r2SCAN-L gives In3AlN2P2 in Pmm2 a calculated bandgap of 0.00 eV.

DFT-r2SCAN predicts that Au2CO3 in P21/m has a mean atomic volume of 13.7 Å^3/atom.

SevenNet-l3i5 (machine-learned potential) predicts that Zr3AlO in Cmcm has a mean atomic volume of 17.9 Å^3/atom.

DFT-PBEsol predicts that Rb2Na2Au2SbP in Pm has an electron effective mass of 0.17 m_e.

SG4 predicts that Au15AgSn4 in P4/mmm has a mean atomic volume of 18.1 Å^3/atom.

RS-DDH gives MoCl6 in P-31m (pressurized to 2 GPa) a calculated lowest direct band-gap energy E_dir of 1.803 eV.

DFT-r2SCAN gives V2MoGe2 in P4/mbm (+1% biaxial strain parallel to (110)) a mean atomic volume of 14.5 Å^3/atom.

PET-OMAD-S (machine-learned potential) predicts that Ag2Au6GaSb in C2 has a lowest zone-centre optic mode frequency (negative when imaginary) of 22.44 cm⁻¹.

rVV10 gives B3N2As in R32 a C33 of 29.91 GPa, a C44 of 1.36 GPa and a Poisson's ratio (Hill) of 0.243.

optPBE-vdW predicts that PdV2Te6 in C2/m (remark: doubtful: it includes the strain energy of another functional's geometry) has a formation energy from the elements of -0.28 eV/atom.

DFT-r2SCAN gives Mg4WTe3O16 in C2 (remark: doubtful) a hole conductivity effective mass (directional harmonic mean) of 8.104 m_e.

LDA (VWN) gives Cr3FeCo4 in I4/mmm (remark: doubtful) a net magnetic moment μ of 0.11 μ_B/atom.

DFT (LDA) predicts that NbNiPt in Pma2 has a density of states N(E) averaged over approximately E_F ± 0.4 eV of 1.252 states/eV per atom and a highest spin moment of any atom of 0.000 μB.

BLYP gives Ru2Ir9Co in P4/mmm (pressurized to 4.5 GPa) a net magnetic moment μ of 0.05 μ_B/atom.

DFT-r2SCAN predicts that ScCo2C in P6_222 (+2.4% strain along the [1-100] axis, no transverse cell relaxation) has a density of states N(E) averaged over approximately E_F ± 0.4 eV of 0.845 states/eV per atom, a strain energy of 6.255 meV atom⁻¹ and a uniaxial stress (+ tensile, − compressive) of 7.213 GPa.

DFT-PBEsol gives Mo2Cr3C2 in C2/m (uniaxially strained by +1.2% along [100]) a strain energy of 1.279 meV atom⁻¹ and a uniaxial stress (+ tensile, − compressive) of 3.643 GPa.